Computed values

DFT-PBEsol predicts that a (010) film of Mg2ZnSi (about 8 Å thick (on the ordered crystal's own axes)) has a density of states within about 0.2 eV of the Fermi energy of 0.449 states/eV per atom.

N12 predicts that the MgHf2Ni4Al (10-10) surface in P-3m1, trigonal (t_film = 7.1 Å) has a density of states within about 0.2 eV of the Fermi energy of 0.619 states/eV per atom.

r2SCAN+rVV10 predicts that the (100) surface of CaNiPN in P4/nmm (9.0 Å film) has a density of states within about 0.2 eV of the Fermi energy of 0.428 states/eV per atom.

DFT-PBEsol gives a (001)-oriented slab of ZrIr4Sn6 (thickness: approx. 10 Å, indexing: ordered cell, substitution: Pb for outermost Sn) a density of states within about 0.2 eV of the Fermi energy of 0.498 states/eV per atom.

DFT-HSE06 gives a (10-10) film of Hf6Sb2As (about 13 Å thick (on the ordered crystal's own axes)) a density of states within about 0.2 eV of the Fermi energy of 0.422 states/eV per atom.

r2SCAN+rVV10 gives V5Mo in C2/m a density of states within about 0.2 eV of the Fermi energy of 1.358 states/eV per atom.

DFT-PBEsol gives the (100) surface of Sr2SnSb2 in P4/mbm (16.4 Å film) (remark: doubtful) a density of states within about 0.2 eV of the Fermi energy of 0.309 states/eV per atom.

DFT-PBEsol gives the TiFeCoGa (1 1 0) surface in F-43m, cubic (t_film = 8.1 Å) a density of states within about 0.2 eV of the Fermi energy of 0.800 states/eV per atom, a spin polarization near the Fermi level of -39.48 % and a max. atomic spin moment ms of 1.426 Bohr magnetons.

DFT-PBEsol predicts that a (110)-oriented slab of ScSbSe (thickness: approx. 11 Å, indexing: ordered cell, substitution: In for outermost Sc) has a density of states within about 0.2 eV of the Fermi energy of 0.478 states/eV per atom.

optB86b-vdW predicts that Ni3Fe in P4/mmm, tetragonal has a density of states within about 0.2 eV of the Fermi energy of 1.216 states/eV per atom, an average band velocity magnitude at EF of 2.688 10⁵ m/s, a spin polarization near the Fermi level of -65.04 % and a max. atomic spin moment ms of 2.532 Bohr magnetons. Experiment gives Ni3Fe (Cu3Au type (L1_2), Pm-3m) an ordered moment of 2.97 μB (for Fe, 298 K, neutron diffraction and magnetization).

MS-B86bl predicts that a (10-10)-oriented slab of YbAuSb (thickness ≈ 8 Å, Ag substituted for the outermost Au) has a density of states within about 0.2 eV of the Fermi energy of 0.143 states/eV per atom.

DFT-PBEsol predicts that a (010) film of W2Ga2Al7 (about 12 Å thick (on the ordered crystal's own axes), with Cd for the outermost Ga) has a density of states within about 0.2 eV of the Fermi energy of 0.496 states/eV per atom.

r2SCAN+SOC gives TiTaWAl in F-43m, cubic (remark: doubtful) a density of states within about 0.2 eV of the Fermi energy of 0.359 states/eV per atom.

DFT-r2SCAN gives the (110) surface of Hf5Zn3 in P4/mmm (11.3 Å film) a density of states within about 0.2 eV of the Fermi energy of 0.803 states/eV per atom.

rev-vdW-DF2 predicts that a 2D sheet of OsOF3 in Cmcm, orthorhombic (1L) (remark: doubtful: the average over energy may be far from the value at the Fermi level itself, and can even change the other way) has a density of states within about 0.2 eV of the Fermi energy of 0.229 states/eV per atom.

DFT-HSE06 gives the ScZr8 (10-10) surface in P6/mmm, hexagonal (t_film = 22.3 Å) a density of states within about 0.2 eV of the Fermi energy of 0.736 states/eV per atom.

DFT (LDA) predicts that the Ge2SbTe4 (1 1 0) surface in C2/m, monoclinic (t_film = 7.8 Å) has a density of states within about 0.2 eV of the Fermi energy of 0.494 states/eV per atom.

DFT (LDA) gives B27 TiSi a density of states within about 0.2 eV of the Fermi energy of 0.317 states/eV per atom.

DFT-PBEsol predicts that the V2CoNi2Si4 (11-20) surface in P3m1, trigonal (t_film = 7.5 Å) has a density of states within about 0.2 eV of the Fermi energy of 0.719 states/eV per atom, a spin polarization near the Fermi level of 8.44 % and a max. atomic spin moment ms of 2.221 Bohr magnetons.

DFT-HSE06 gives Ag2Te2S in C2/m, monoclinic a density of states within about 0.2 eV of the Fermi energy of 0.351 states/eV per atom.

DFT-r2SCAN gives a (10-10)-oriented slab of La6AlSb2 (thickness: approx. 7 Å, indexing: ordered cell, substitution: Lu for outermost La) (remark: doubtful) a density of states within about 0.2 eV of the Fermi energy of 1.404 states/eV per atom.

OFR2 gives Mg4NbRh5 in P4/mmm, tetragonal a density of states within about 0.2 eV of the Fermi energy of 0.494 states/eV per atom.

DFT-PBEsol predicts that the Y5RuAg4 (1 1 0) surface in P4/mmm, tetragonal (t_film = 9.9 Å) has a density of states within about 0.2 eV of the Fermi energy of 0.854 states/eV per atom.

DFT-r2SCAN predicts that the La2AgSi (0 1 0) surface in P2_1/m, monoclinic (t_film = 6.6 Å) has a density of states within about 0.2 eV of the Fermi energy of 1.027 states/eV per atom.